Calculated properties

TiNbC2 (titanium niobium carbide) [R-3m, No. 166], (10-11) surface, outermost layer Ti, subsurface C | r²SCAN | WF: 3.1 eV